[DFT (r2SCAN)] SiWO₅ (Amm2, No. 38): volume = 11.4 Å³ per atom